First-principles data

Within HSE06 on r²SCAN geometries, an In atom (bonded to 5 O at 2.06 to 2.27 Å) in amorphous InGaZnO4 quenched at 270 K/ps (quenched sample no. 2, free of defects) (remark: such values missed their lab check, which had only other elements; a learned potential made the glass) is found to have a nuclear quadrupole interaction constant C_Q(¹¹⁵In) of 442 MHz.